## clean silicon (100) surface with buckled dimers in a p(2×2) arrangement, etch step PF3(g) → F (on 1 Si) + PF2 (on 1 Si) (PF3 breaking its P-F bond), 1.18 nm² cell
HSE06-D3(BJ)//r2SCAN+rVV10 results
remark: not checked against measurements
adsorption energy E_ads before reaction (negative = exothermic): -0.99 eV
energy change on forming the product from the separated reactants at the most favourable site identified: -1.91 eV